Computed values

Crystal  System  Functional  Remark  ΔE_B(O 1s, initial state) with respect to the pristine-film O average [eV]  Initial-state ΔBE(O 1s) vs. the same atom without the defect [eV]
amorphous In-Ga-Zn oxide (In:Ga:Zn = 4:1:1)  O atom (bonded to 2 In and 2 Ga; 2.93 Å from the defect) at an O vacancy with one H 2.6 Å away (charge -1; as H on metal; the missing O was bonded to 3 In and 1 Zn; the metals nearest to the vacant site are Ga at 1.7 Å, In at 1.7 Å, In at 2.5 Å, In at 2.9 Å and Zn at 3.2 Å)  r2SCAN  not checked against measurements; a learned potential made the glass; metals trap two of the electrons, and in HSE06 such forms are almost never as stable as charge +1; without the cell's charged background, about 0.2 eV higher per unit of positive charge; with the core hole its sign may differ  0.41  -0.11